First-principles data

NbSeTe in P6_3mc, no. 186, two-dimensional (2D) nanosheet, thickness of 5 layers; PBE+D3(BJ); nearest-neighbor distance averaged over all atoms 2.656 Å; height difference Δz between the highest and lowest atoms 29.81 Å; average layer spacing d_avg 6.570 Å
PbS (lead sulphide) in P6_3mc, no. 186, (11-20) surface plane, film 8.2 angstroms in thickness; r2SCAN meta-GGA; nearest-neighbor distance averaged over all atoms 2.680 Å; film thickness (nucleus to nucleus) 6.194 Å; minimum nearest-neighbour distance 2.651 Å
theta-tantalum mononitride in P-6m2, no. 187, (11-20) surface plane, film 5.9 angstroms in thickness; GGA-PBEsol; nearest-neighbor distance averaged over all atoms 2.103 Å; film thickness (nucleus to nucleus) 4.179 Å; minimum nearest-neighbour distance 2.047 Å
GeC (germanium carbide) in R-3m, no. 166, (11-20) surface plane, film 9.8 angstroms in thickness; GGA-PBE; nearest-neighbor distance averaged over all atoms 1.738 Å; film thickness (nucleus to nucleus) 8.546 Å; minimum nearest-neighbour distance 1.327 Å
intermetallic IrCoAl2, thin film exposing the (110) face, about 8 Å thick, with nickel in place of the outermost aluminum; GGA-PBEsol; nearest-neighbor distance averaged over all atoms 2.436 Å; height difference Δz between the highest and lowest atoms 6.130 Å; distance from a substituted site to the nearest host atom in the film 2.421 Å
InAl2P3 (indium aluminum phosphide) in Imm2, no. 44, (100) surface plane, film 8.0 angstroms in thickness; GGA-PBE; nearest-neighbor distance averaged over all atoms 2.385 Å; film thickness (nucleus to nucleus) 6.521 Å; minimum nearest-neighbour distance 2.334 Å
bcc elemental iron in Im-3m, no. 229, (001) surface plane, film 4.3 angstroms in thickness; GGA-PBE; nearest-neighbor distance averaged over all atoms 2.448 Å; film thickness (nucleus to nucleus) 2.816 Å; minimum nearest-neighbour distance 2.448 Å
FePd (iron palladium) in R-3m, no. 166, (11-20) surface plane, film 8.0 angstroms in thickness; GGA-PBEsol; nearest-neighbor distance averaged over all atoms 2.530 Å; film thickness (nucleus to nucleus) 6.714 Å; minimum nearest-neighbour distance 2.414 Å
intermetallic IrRh2Sn in I4/mmm, no. 139, (100) surface plane, film 4.0 angstroms in thickness; GGA-PBEsol; nearest-neighbor distance averaged over all atoms 2.562 Å; film thickness (nucleus to nucleus) 3.353 Å; minimum nearest-neighbour distance 2.501 Å
LiCoAs (lithium cobalt arsenide) in P4/nmm, no. 129, (001) surface plane, film 6.1 angstroms in thickness; GGA-PBEsol; nearest-neighbor distance averaged over all atoms 2.437 Å; film thickness (nucleus to nucleus) 3.886 Å; minimum nearest-neighbour distance 2.323 Å
Cu2GaBSe4 in I-4, no. 82, (100) surface plane, film 10.8 angstroms in thickness; GGA-PBEsol; nearest-neighbor distance averaged over all atoms 2.161 Å; film thickness (nucleus to nucleus) 11.10 Å; minimum nearest-neighbour distance 1.937 Å
D019 Mg3Sn, (0001) surface plane, film 7.7 angstroms in thickness; r2SCAN meta-GGA; nearest-neighbor distance averaged over all atoms 3.133 Å; film thickness (nucleus to nucleus) 5.207 Å; minimum nearest-neighbour distance 3.127 Å
ilmenite-type magnesium metastannate, (0001) surface plane, film 18.8 angstroms in thickness; GGA-PBEsol; nearest-neighbor distance averaged over all atoms 2.020 Å; film thickness (nucleus to nucleus) 16.98 Å; minimum nearest-neighbour distance 1.901 Å
intermetallic AuBe in P2_13, no. 198, (001) surface plane, film 11.6 angstroms in thickness; GGA-PBEsol; nearest-neighbor distance averaged over all atoms 2.396 Å; film thickness (nucleus to nucleus) 9.941 Å; minimum nearest-neighbour distance 2.311 Å
intermetallic Ru2Ir, thin film exposing the (0001) face, ~13 Å thick ({111} of the parent cubic lattice), outermost Ru replaced by Co; GGA-PBEsol; nearest-neighbor distance averaged over all atoms 2.571 Å; height difference Δz between the highest and lowest atoms 10.61 Å; distance from a substituted site to the nearest host atom in the film 2.540 Å
HfMnGe (hafnium manganese germanide) in P-62m, no. 189, (10-10) surface plane, film 22.6 angstroms in thickness; GGA-PBEsol; nearest-neighbor distance averaged over all atoms 2.547 Å; film thickness (nucleus to nucleus) 21.19 Å; minimum nearest-neighbour distance 2.399 Å
TiSi2-type titanium digermanide, (010) surface plane, film 6.4 angstroms in thickness; GGA-PBEsol; nearest-neighbor distance averaged over all atoms 2.591 Å; film thickness (nucleus to nucleus) 5.412 Å; minimum nearest-neighbour distance 2.534 Å
SnSSe in P2_1/m, no. 11, two-dimensional (2D) nanosheet, 1-layer slab; r2SCAN+D3(BJ); nearest-neighbor distance averaged over all atoms 2.614 Å; height difference Δz between the highest and lowest atoms 3.202 Å; cell length a 3.742 Å; b lattice parameter 6.465 Å
PtFe3, (111) film, about 8 Å thick, with Pd for the outermost Pt; GGA-PBEsol; nearest-neighbor distance averaged over all atoms 2.546 Å; height difference Δz between the highest and lowest atoms 6.431 Å; distance from a substituted site to the nearest host atom in the film 2.599 Å
Na4SnS4 in P-421c, (001) surface, 14.0 Å film; GGA-PBE; nearest-neighbor distance averaged over all atoms 2.596 Å; film thickness (nucleus to nucleus) 13.04 Å; minimum nearest-neighbour distance 2.404 Å
Ba2CuO3, (001) film, about 13 Å thick (on the ordered crystal's own axes), with Sr for the outermost Ba; GGA-PBEsol; nearest-neighbor distance averaged over all atoms 2.154 Å; height difference Δz between the highest and lowest atoms 10.23 Å; distance from a substituted site to the nearest host atom in the film 2.534 Å
BeOs2Si (beryllium osmium silicide), thin film exposing the (110) face, thickness ≈ 8 Å, indices referred to the ordered cell, V substituted for the outermost Be; GGA-PBEsol; nearest-neighbor distance averaged over all atoms 2.458 Å; height difference Δz between the highest and lowest atoms 6.433 Å; distance from a substituted site to the nearest host atom in the film 2.524 Å
rock-salt magnesium sulphide in Fm-3m, no. 225, (110) surface plane, film 11.0 angstroms in thickness; GGA-PBEsol; nearest-neighbor distance averaged over all atoms 2.493 Å; film thickness (nucleus to nucleus) 9.311 Å; minimum nearest-neighbour distance 2.441 Å
molybdic oxide-II, two-dimensional (2D) nanosheet, thickness of 2 layers; rev-vdW-DF2; nearest-neighbor distance averaged over all atoms 1.769 Å; height difference Δz between the highest and lowest atoms 13.48 Å; average layer spacing d_avg 7.183 Å